First-principles data

Calculations on GaS (space group P63/mmc, No. 194) (initially NiAs-type) with PBE+D3(BJ) yield a volume of 17.8 Å³ per atom.